MoSeTe (Pm), sheet, 2 layers by PBE+D3(BJ) → cleavage energy 0.6 J/m²